DFT results

- triclinic Mg₂SiGeP₃Bi (P1): r2SCAN meta-GGA (remark: doubtful) average ε∞ 10.20, zero-frequency electronic refractive index (directional average) 3.194